First-principles data

At the LAK on r²SCAN+rVV10 geometries level, 2H-MoS2:Sn (P63/mmc, [Sn] = 7.7×10²⁰ cm⁻³, 4.17% of Mo sites) (layered bulk, q = 0 dopants in a periodic supercell, cell fixed at the host r2SCAN+rVV10 lattice, dopant site mm2, spin-orbit coupling not included) (remark: not checked against measurements; another form is close in energy, and other methods may prefer it; the valence band edge is ill-defined) shows a minority-spin VB edge shift (doped − undoped), lowest split level of -0.419 eV, a spectral weight of the lowest VBM-derived level (minority spin) of 17 %, a doping-induced shift of the second-lowest level of the split valence band edge (minority spin) of -0.147 eV, a spectral weight of the second-lowest VBM-derived level (minority spin) of 28 %, a shift on doping of the third-lowest level into which the valence band edge splits, minority spin of 0.121 eV and a minority-spin spectral-weight fraction of the third-lowest VBM-derived level of 44 %.